First-principles data

- Sc3IrGa5 (P-62m, hexagonal), (10-10) face, 17.1 Å thick film: HISS (remark: doubtful: it includes the strain energy of another functional's geometry) specific surface energy 1.73 J/m²
- HgZn2Se2Te (P3m1), (11-20) surface, 4.2 Å film: hybrid DFT (HSE06) specific surface energy 0.16 J/m²
- SrBi2O6 (P-31m, trigonal), (11-20) face, 5.6 Å thick film: optB88-vdW (remark: doubtful: it includes the strain energy of another functional's geometry) specific surface energy 1.05 J/m²
- YRhPO (P4/nmm, tetragonal), (100) face, 5.9 Å thick film: DFT (r2SCAN) specific surface energy 1.38 J/m²
- BaAu2SnS4 (I222, orthorhombic), (010) face, 3.8 Å thick film: r2SCAN+SOC (remark: doubtful: it includes the strain energy of another functional's geometry) specific surface energy 0.20 J/m²
- Zr5TiZn6 (Cmmm, orthorhombic), (010) face, 20.7 Å thick film: DFT (PBEsol) specific surface energy 1.91 J/m²
- Na4SnSe4 (P-42_1c, tetragonal), (001) face, 14.5 Å thick film: DFT (r2SCAN) specific surface energy 0.36 J/m²
- VMo2CrN4 (P-6m2, hexagonal), (11-20) face, 4.1 Å thick film: DFT (PBEsol) specific surface energy 2.91 J/m²
- Sc3RhAl3Sn2 (P-62m), (10-10) surface, 12.0 Å film: DFT (PBEsol) specific surface energy 1.22 J/m²
- NbMo (P4/nmm), (100) surface, 6.8 Å film: r2SCAN+SOC specific surface energy 2.78 J/m²
- BaCaCdPAs (Cmc2_1, orthorhombic), (110) face, 12.7 Å thick film: DFT (r2SCAN) specific surface energy 0.91 J/m²
- TaCo2Ni (R-3m, rhombohedral), (0001) face, 6.2 Å thick film: DFT (PBEsol) specific surface energy 3.17 J/m²
- WMoSi2 (P4mm, tetragonal), (110) face, 11.2 Å thick film: HSEsol (remark: doubtful: it includes the strain energy of another functional's geometry) specific surface energy 2.68 J/m²
- BaPdAs (P-6m2, hexagonal), (11-20) face, 4.3 Å thick film: DFT (PBEsol) specific surface energy 0.86 J/m²
- TaRu3Ge2 (P4/mmm, tetragonal), (101) face, 11.4 Å thick film: WC (remark: doubtful: it includes the strain energy of another functional's geometry) specific surface energy 2.13 J/m²
- Cd2GeSe4 (I-42m, tetragonal), (101) face, 15.7 Å thick film: hybrid DFT (HSE06) specific surface energy 0.22 J/m²